DFT results

Formula & Space group & Case & Theory & Volume per atom [Å³/atom] \\
\hline
Pb2CdSnTe4 & Imma & Imma order with 62% unlike pairs & PET-OMat-S (machine-learned potential) & 33.1 \\
PtPd2Cu9 & I4/mmm & I4/mmm order with 56% unlike pairs & MACE-MPA-0 (machine-learned potential) & 12.9 \\